r2SCAN meta-GGA predicts that wurtzite ZnS in P63mc (started as wurtzite) has an E − E(P63mc, form 1) of 2.20 meV per atom.